DFT results

r2SCAN gives an O atom (bonded to 1 Ga and 3 Zn; 3.57 Å from the defect) at an O vacancy holding one H (charge +1; as H on metal; the missing O was bonded to 1 In, 1 Ga and 1 Zn; nearest metals Zn at 1.9 Å, In at 2.1 Å, Ga at 2.7 Å, Zn at 3.4 Å and Zn at 3.4 Å) in low-density a-InGaZnO4 (ρ = 5.53 g/cm³) (remark: such values missed their lab check; a learned potential made the glass; includes a lasting rearrangement of the glass) a NQCC C_Q for ¹⁷O of 1.88 MHz and an EFG asymmetry parameter η of 0.43.